{"compound": "AlI6Sb", "space_group": "R-3", "method": "r2SCAN+rVV10", "net magnetic moment μ [μ_B/atom]": 0.0}
{"compound": "γ-N5P3", "space_group": "Imm2", "method": "HSE06", "net magnetic moment μ [μ_B/atom]": 0.0}
{"compound": "PtCd3", "space_group": "P4/mmm", "method": "r2SCAN", "net magnetic moment μ [μ_B/atom]": 0.0}
{"compound": "half-Heusler BiLuNi", "method": "r2SCAN+rVV10", "net magnetic moment μ [μ_B/atom]": 0.0}
{"compound": "Ir7Tc", "space_group": "Fm-3m", "method": "r2SCAN", "net magnetic moment μ [μ_B/atom]": 0.0}
{"compound": "FeH6Li2Ni", "space_group": "Fm-3m", "method": "r2SCAN", "remark": "the magnetic order is undecided", "net magnetic moment μ [μ_B/atom]": 0.2}
{"compound": "HgO2Rb2", "space_group": "R-3m", "method": "r2SCAN", "net magnetic moment μ [μ_B/atom]": 0.0}
{"compound": "SnI2Cl6", "space_group": "Cm", "method": "rev-vdW-DF2", "net magnetic moment μ [μ_B/atom]": 0.0}
{"compound": "Cd2At2IO9(IO3)", "space_group": "P21", "method": "r2SCAN+D4", "net magnetic moment μ [μ_B/atom]": 0.0}
{"compound": "BeOsTh", "space_group": "I41md", "method": "r2SCAN+rVV10", "net magnetic moment μ [μ_B/atom]": 0.0}
{"compound": "AlCu4Li", "space_group": "F-43m", "method": "PBEsol", "net magnetic moment μ [μ_B/atom]": 0.0}
{"compound": "CsSbSe4", "space_group": "C2/c", "method": "r2SCAN+rVV10", "net magnetic moment μ [μ_B/atom]": 0.0}